| compound | symmetry | functional | remark | result |
|---|---|---|---|---|
| Nd3Ti4O12 | Pnma | r2SCAN+U shifted to the HSE06 gap | 4f levels left out | direct absorption coefficient at 589 nm 18 per μm |
| WMo3Se2S6 | P3m1 | r2SCAN+rVV10 and r2SCAN | - | Fröhlich coupling constant α for holes 0.017; hole polaron stabilization energy 0.67 meV; polaron mass for holes 0.92 mₑ |
| MnFeAl2 | Cmmm | r2SCAN+SOC | - | anisotropy constant K 0.48 MJ/m³; anisotropy energy E_ani 0.080 meV per magnetic atom |
| delafossite silver indium oxide | - | r2SCAN | - | polaron mass for holes 2.0 mₑ |